Computed values

methylated a-SiO2 representing SiOCH, with surface densities of 2.8 nm⁻² for Si-CH3 and 1.4 nm⁻² for OH, CF3COOH adsorbed, in-plane cell area 1.45 nm², pressure of the gas 10 Pa
functional: transition-state theory on ωB97M-V//r2SCAN+rVV10
remark: not checked against measurements; one patch of a glass that a learned potential made; the slab may have a lower form
log10 of the equilibrium fractional coverage by the intact molecule, ignoring reactions (250 °C): -6.5

amorphous HfO2 with 6.7 OH per nm², tricarbonyl(trimethylenemethane)ruthenium adsorbed on a full inhibitor layer of aniline (bound by aniline + OH* → C6H6N* + H2O; 4.2 per nm²), less one molecule per cell,, 1.19 nm² cell, gas at 10 Pa
functional: transition-state theory on optB88-vdW//r2SCAN+rVV10
remark: not checked against measurements; one patch of a glass that a learned potential made; with estimated vibrations
log10 of the equilibrium fractional coverage by the intact molecule, ignoring reactions (250 °C): -7.7

bare TiN(100) slab, tricarbonyl(trimethylenemethane)ruthenium adsorbed on a full inhibitor layer of HCOOH (bound by HCOOH → CHO2* + ½ H2; 5.6 per nm²), less one molecule per cell,, in-plane cell area 1.78 nm², pressure of the gas 10 Pa
functional: transition-state theory on r2SCAN+rVV10
remark: not checked against measurements; with estimated vibrations
log10 of the equilibrium fractional coverage by the intact molecule, ignoring reactions (250 °C): -5.1

amorphous Si3N4 surface with 4.3 NH2 nm⁻² and 4.3 NH nm⁻², MoOF4 adsorbed on a full inhibitor layer of acetylacetone (enol) (bound by Hacac + NH2* → C5H7O2* + NH3; 3.4 per nm²), less one molecule per cell,, in-plane cell area 1.16 nm², pressure of the gas 10 Pa
functional: transition-state theory on rev-vdW-DF2//r2SCAN+rVV10
remark: not checked against measurements; one patch of a glass that a learned potential made; the slab has a lower form; with estimated vibrations
log10 of the equilibrium fractional coverage by the intact molecule, ignoring reactions (400 °C): -5.6

bare amorphous Al2O3, MoOCl4 adsorbed, 1.11 nm² cell, gas at 10 Pa
functional: transition-state theory on rev-vdW-DF2//r2SCAN+rVV10
remark: this method missed its lab check on desorption; one patch of a glass that a learned potential made; the adsorbed molecule has a nearly broken bond
log10 of the equilibrium fractional coverage by the intact molecule, ignoring reactions (250 °C): 0.0

bare Ru(0001), tetrakis(dimethylamido)hafnium adsorbed on a full inhibitor layer of methanesulfonic acid (bound by MeSO3H → CH3SO3* + ½ H2; 5.7 per nm²), less one molecule per cell,, 1.57 nm² cell, gas at 10 Pa
functional: transition-state theory on rev-vdW-DF2//r2SCAN+rVV10
remark: not checked against measurements; the inhibitors move aside, over an unknown barrier; with estimated vibrations
log10 of the equilibrium fractional coverage by the intact molecule, ignoring reactions (250 °C): -7.7

bare Cu(111) surface, hexamethyldisilazane adsorbed, in-plane cell area 0.88 nm², pressure of the gas 10 Pa
functional: transition-state theory on rev-vdW-DF2//r2SCAN+rVV10
remark: this method missed its lab check on desorption; crowded by its periodic images
log10 of the equilibrium fractional coverage by the intact molecule, ignoring reactions (250 °C): -6.3

bare W(110), trimethylaluminium adsorbed on a full inhibitor layer of aniline (bound by aniline → C6H6N* + ½ H2; 2.0 per nm²), less one molecule per cell,, 1.48 nm² cell, gas at 10 Pa
functional: transition-state theory on rev-vdW-DF2//r2SCAN+rVV10
remark: not checked against measurements; with estimated vibrations
log10 of the equilibrium fractional coverage by the intact molecule, ignoring reactions (250 °C): 0.0

clean germanium (100) surface with p(2×2) ordering of buckled dimers, SiH3Cl adsorbed, in-plane cell area 1.28 nm², pressure of the gas 10 Pa
functional: transition-state theory on rev-vdW-DF2//r2SCAN+rVV10
remark: this method missed its lab check on desorption
log10 of the equilibrium fractional coverage by the intact molecule, ignoring reactions (250 °C): -7.9

bare Mo(110) surface, Mo(CO)6 adsorbed on a full inhibitor layer of methanesulfonic acid (bound by MeSO3H → CH3SO3* + ½ H2; 5.9 per nm²), in-plane cell area 1.54 nm², pressure of the gas 10 Pa
functional: transition-state theory on r2SCAN+rVV10
remark: not checked against measurements; with estimated vibrations
log10 of the equilibrium fractional coverage by the intact molecule, ignoring reactions (250 °C): -8.6